DFT results

Si3H8 on the Si-terminated tetragonal MoSi2(112) surface at an initial Br coverage of 6.5 atoms/nm², slab cell with a surface area of 1.24 nm² by rev-vdW-DF2 (remark: the surface itself rearranges; the layer has a lower arrangement that the search missed) → longest Si-H bond length within the adsorbate 1.50 Å, Si-Si bond length within the adsorbate 2.35 Å
SiH4 on the (111) face of iridium precovered by N,N′-dimethylacetamidinate at 2.5 per nm², 1.61 nm² cell, Me-amd: N,N'-dimethylacetamidinate by rev-vdW-DF2 (remark: a pose with a barely broken bond is lower; an adsorbed state may be short-lived; only a state on top of the layer, and a chemisorbed one may have been missed; it may split as it lands) → longest Si-H bond length within the adsorbate 1.50 Å